Calculated properties

| formula | symmetry | case | theory | vacuum work function [eV] |
|---|---|---|---|---|
| orthorhombic AlTi4N2 | Cmcm | (130) surface plane | r2SCAN meta-GGA | 3.8 |